| Formula | Space group | Method | Remark | Bulk modulus [GPa] | experimental value |
|---|---|---|---|---|---|
| AgY5 | P4/mmm, tetragonal | r2SCAN | - | 43 | - |
| W2S3Se | P2/m, monoclinic | GFN1-xTB (tight binding) | doubtful: it relaxed to a cell whose proportions differ from the given one's by over 8% | 61 | - |
| Te2As2Se | R-3m, rhombohedral | PET-MAD-S 1.6+D3(BJ) (machine-learned potential) | - | 31 | - |
| Na2CdBr4 | Cmmm | vdW-DF-C09 | - | 17 | - |
| Au4Ta | I4/mmm, tetragonal | PBEsol | doubtful: it relaxed to a cell whose proportions differ from the given one's by over 8% | 186 | - |
| Ni2CoFe6Mn6 | Cm, monoclinic | MEAM (force field) | - | 163 | - |
| VTi2Ge6 | C222, orthorhombic | PBEsol | - | 135 | - |
| zinc blende ZnS | - | PBEsol | - | 79 | bulk modulus = 76 GPa (cubic ZnS type, mean cation polyhedral modulus, equals crystal's by symmetry) |
| Cd3MgSe2Te2 | Cm, monoclinic | PET-OMat-S (machine-learned potential) | - | 39 | - |
| AlKSTe | I2_12_12_1, orthorhombic | HSE06 | - | 26 | - |
| Ru2Zr3Si4 | C2/m, monoclinic | PBEsol | - | 172 | - |
| BiSrK | P6_3/mmc, hexagonal | PBEsol | - | 24 | - |
| Zn2NiCuSi | P2/m, monoclinic | PBEsol | - | 137 | - |
| CsNa2Li3Bi2 | P3m1 | r2SCAN | - | 14 | - |
| Sc4PN3 | Pm-3m, cubic | PET-OMat-S (machine-learned potential) | - | 125 | - |
| AlRbS2 | Ama2, orthorhombic | SevenNet-0+D3(BJ) (machine-learned potential) | - | 12 | - |
| AlCo3Mn2 | Cmmm, orthorhombic | MACE-MPA-0 (machine-learned potential) | - | 171 | - |
| AlBaAs2O8 | P-3m1, trigonal | MACE-MPA-0 (machine-learned potential) | - | 69 | - |
| MgGe2I6 | C2/m, monoclinic | rVV10 | - | 19 | - |
| V4Co4Si3Ge | P-43m | SevenNet-l3i5 (machine-learned potential) | - | 209 | - |
| CoFe3Mn | Cm, monoclinic | MACE-MPA-0 (machine-learned potential) | - | 152 | - |
| AgScTe2O8 | Cmmm, orthorhombic | MACE-MPA-0 (machine-learned potential) | - | 116 | - |
| Al3NiSr3Ge2 | P-62m, hexagonal | MACE-MPA-0 (machine-learned potential) | - | 46 | - |
| Hg5S2Te3 | I-4m2, tetragonal | PBEsol | - | 48 | - |
| ScVSb | Pnma | MACE-MPA-0 (machine-learned potential) | - | 88 | - |
| Fe2Rh2Ca2As3P | C2, monoclinic | SevenNet-l3i5 (machine-learned potential) | - | 82 | - |
| KFr2I3 | P-3m1, trigonal | PET-MAD-S 1.6 (machine-learned potential) | - | 10 | - |
| GaTlO2 | Ima2, orthorhombic | MACE-MPA-0 (machine-learned potential) | - | 63 | - |
| GaZnAg | P3m1, trigonal | PBEsol | - | 90 | - |
| Ga2RuCa | Pnma, orthorhombic | PBEsol | - | 97 | - |
| Ir6Mo5Ta | Pmm2, orthorhombic | MACE-MPA-0 (machine-learned potential) | - | 315 | - |
| PbGe3Se4 | Pm, monoclinic | r2SCAN+rVV10 | - | 29 | - |